According to optB88-vdW//rev-vdW-DF2, the reaction AlClI2* → AlClI* + I* on Al-terminated θ-CuAl2(001) (remark: the same calculation in rev-vdW-DF2 missed its lab check) has an activation barrier from the adsorbed reactant of 0.19 eV and an energy of the transition state relative to the gas-phase reactant of -2.01 eV.
According to optB88-vdW//rev-vdW-DF2, the reaction CH3CH2CH3* → CH3CH2CH2* + H* on Ru/Si-terminated CsCl-type RuSi(110) (remark: the same calculation in rev-vdW-DF2 missed its lab check) has an activation barrier from the adsorbed reactant of 1.16 eV and an energy of the transition state relative to the gas-phase reactant of 0.73 eV.